Calculated properties

formula & space group & case & theory & result \\
\hline
Cu8GeSn & P422 & +0.5% uniaxial strain along [110] & DFT-r2SCAN & volume 14 Å³ per atom \\
Li2SeTa2Te3 & P3m1 & - & DFT-PBEsol & elastic Debye temperature 262.0 K \\